* 4H-SiC, C-site vacancy next to substitutional O on the C site (V<sub>C</sub>–O<sub>C</sub>), hexagonal and quasi-cubic C sites, net spin 0 μB at charge 0 and 1 μB at charge -1, metastable configuration at charge 0: DD-r2SCAN mass-weighted displacement ΔQ between charge states 0 and -1 1.04 amu^½ Å, max. atomic displacement, 0/-1 0.08 angstrom